{"compound": "tetragonal Y₂Si", "space_group": "No. 140", "method": "GGA-PBEsol", "electronic density of states near the Fermi level (within about 0.2 eV) [states/eV per atom]": 1.545, "Voigt–Reuss–Hill shear modulus [GPa]": 31.92, "Young's modulus E in the Hill approximation [GPa]": 82.60, "C11 [GPa]": 104.4, "C12 [GPa]": 56.38, "C13 [GPa]": 47.81}
{"compound": "WMo2", "space_group": "P-1", "system": "+3% biaxial strain in the (010) plane", "method": "GGA-PBEsol", "electronic density of states near the Fermi level (within about 0.2 eV) [states/eV per atom]": 0.596, "strain energy [meV per atom]": 39.56, "direction-averaged in-plane stress σip (positive for tension) [GPa]": 13.08}
{"compound": "ScAgZn2", "space_group": "F-43m", "method": "PBEsol+SOC", "electronic density of states near the Fermi level (within about 0.2 eV) [states/eV per atom]": 0.403, "mean Fermi speed [10⁵ m/s]": 5.882}
{"compound": "GaB2NSb2", "space_group": "P3m1", "method": "r²SCAN", "electronic density of states near the Fermi level (within about 0.2 eV) [states/eV per atom]": 0.078, "Voigt–Reuss–Hill shear modulus [GPa]": 71.80, "Young's modulus E in the Hill approximation [GPa]": 175.2, "C11 [GPa]": 210.8, "C12 [GPa]": 59.61, "C13 [GPa]": 36.23}
{"compound": "tetragonal WPtCd", "space_group": "No. 129", "method": "WC", "electronic density of states near the Fermi level (within about 0.2 eV) [states/eV per atom]": 0.436}
{"compound": "rhombohedral Ti₅Si", "space_group": "No. 155", "method": "AM05", "electronic density of states near the Fermi level (within about 0.2 eV) [states/eV per atom]": 0.946}
{"compound": "rhombohedral Ta₂MoWC₃", "space_group": "No. 160", "method": "optB88-vdW", "electronic density of states near the Fermi level (within about 0.2 eV) [states/eV per atom]": 0.476}
{"compound": "rhombohedral ordered CdS₀.₂₅Se₀.₅Te₀.₂₅", "space_group": "No. 160", "method": "r²SCAN", "electronic density of states near the Fermi level (within about 0.2 eV) [states/eV per atom]": 0.135}
{"compound": "tetragonal Sr₄As₂N", "space_group": "No. 139", "method": "r²SCAN", "remark": "doubtful: the average over energy may be far from the value at the Fermi level itself, and can even change the other way", "electronic density of states near the Fermi level (within about 0.2 eV) [states/eV per atom]": 0.680}
{"compound": "NbNi4", "space_group": "I4/m", "system": "on the lattice of NbPt4", "method": "r²SCAN", "electronic density of states near the Fermi level (within about 0.2 eV) [states/eV per atom]": 1.631}
{"compound": "hexagonal NbCoP", "space_group": "No. 189", "method": "WC", "electronic density of states near the Fermi level (within about 0.2 eV) [states/eV per atom]": 0.774}
{"compound": "B20 PtAl", "space_group": "P213", "method": "HSE", "electronic density of states near the Fermi level (within about 0.2 eV) [states/eV per atom]": 0.155}